Computed values

| crystal | space group | theory | remark | net magnetic moment μ [μB/atom] |
|---|---|---|---|---|
| GaSiO3 | P1 | r2SCAN | - | 0.00 |
| TiLi5As3 | C2/c | HSE06 | - | 0.00 |
| V2NaO4 | Pmmn | r2SCAN+U | the magnetic order is undecided | 0.43 |
| Cu12Ni5Ca2 | R-3m | r2SCAN | - | 0.04 |